1. Ca5Co3Si4O16 (space group P-1): r2SCAN+U effective mass of holes in the b direction 1.6 m0, mh* (∥ a) 5.0 m0
2. K3La2USe6 (space group #12): r2SCAN+rVV10 effective mass of holes in the b direction 20 m0, mh* (∥ a) 26 m0
3. Gd6IrCl10 (space group #2): r2SCAN+rVV10 hole effective mass mh* at 3° from [010] 1.7 m0, hole effective mass at 9° from the a axis 3.4 m0, m* of holes at 4° from the normal to (001) 26 m0
4. CaCrO2I (space group #12): r2SCAN+U effective mass of holes in the b direction 1.2 m0
5. TeO2 (space group #26): r2SCAN+rVV10 effective hole mass along the crystallographic c axis 0.72 m0, mh* (∥ a) 1.1 m0, effective mass of holes in the b direction 7.8 m0
6. Ca2FeNpO6 (space group #2): r2SCAN+U mh* at 3° from [101] 2.7 m0, mh* at 3° from [110] 4.1 m0
7. KCo(SO4)2 (space group #12): r2SCAN+U hole effective mass at 8° from the a axis 3.3 m0, effective mass of holes in the b direction 5.1 m0, m* of holes at 8° from the normal to (001) 20 m0
8. Lu3Y5O12 (space group #1): r²SCAN mh* at 16° from [1−10] 3.7 m0, m* of holes at 14° from the normal to (001) 4.3 m0, mh* at 10° from [110] 10 m0
9. ScWO4 (space group #65): r2SCAN+U effective hole mass along the crystallographic c axis 0.58 m0, effective mass of holes in the b direction 8.3 m0
10. C4H5IN4O2 (space group #2): r2SCAN+rVV10 hole effective mass mh* at 8° from [010] 1.9 m0, hole effective mass at 16° from the a axis 11 m0, m* of holes at 5° from the normal to (001) 18 m0
11. Cu2HfSeS2 (space group #12): r²SCAN effective mass of holes in the b direction 0.34 m0, m* of holes at 8° from the normal to (001) 1.6 m0, hole effective mass at 8° from the a axis 1.9 m0
12. NaTc2Br8 (space group #2): r2SCAN+rVV10 hole effective mass at 10° from the a axis 7.0 m0, mh* at 8° from [11−1] 37 m0